SiOCH, modeled as methylated amorphous SiO2 with 2.8 Si-CH3 and 1.4 OH per nm², reaction C-H* + RuO4 → C-(RuO4·H)* at a full inhibitor layer of 1,3-dimethylimidazol-2-ylidene (bound by IMe + H* → C5H9N2*; 0.7 per nm²), supercell area of 1.45 nm² by r2SCAN+rVV10 (remark: not checked against measurements; an unconfirmed saddle; one patch of a glass that a learned potential made; the slab may have a lower form) => transition-state energy relative to the separated reactants 0.72 eV, activation barrier from the adsorbed state 1.21 eV, inhibitor-induced shift in transition-state energy (inhibited minus uninhibited surface, each at its best site) -0.06 eV
clean (0001) surface of ruthenium, reaction Ru(EtCp)2 → C14H17Ru* + H* (by C-H scission; Ru(EtCp)2 = bis(ethylcyclopentadienyl)ruthenium) at a full inhibitor layer of trichloro(propyl)silane (bound by Si(nPr)Cl3 → SiC3H7Cl* + 2 Cl*; 1.3 per nm²), supercell area of 1.57 nm² by r2SCAN+rVV10 (remark: not checked against measurements; from a constrained structure, not a true saddle; the inhibitors move aside, over an unknown barrier) => transition-state energy relative to the separated reactants -0.91 eV, activation barrier from the adsorbed state 0.82 eV, inhibitor-induced shift in transition-state energy (inhibited minus uninhibited surface, each at its best site) 1.38 eV